{"formula": "tetragonal MnFeNi", "sg": "I4mm", "xc": "PET-OMat-S (machine-learned potential)", "remark": "not the ground state", "E_f [eV/atom]": 0.02}
{"formula": "GeSb2STe3", "case": "nanosheet, bilayer, parallel stacking, Te over Te", "xc": "rev-vdW-DF2", "remark": "doubtful: the k-mesh, or the interpolation on it, may be too coarse", "work function Φ [eV]": 4.42}
{"formula": "trigonal In3NPSb", "sg": "P3m1", "xc": "r2SCAN", "electronic density of states near the Fermi level (within about 0.4 eV) [states/eV per atom]": 0.189}
{"formula": "tetragonal MnFePtNi", "sg": "P4mm", "xc": "PBE", "electronic density of states near the Fermi level (within about 0.4 eV) [states/eV per atom]": 0.913, "near-EF spin polarization [%]": -24.33, "highest spin moment of any atom [μB]": 3.283}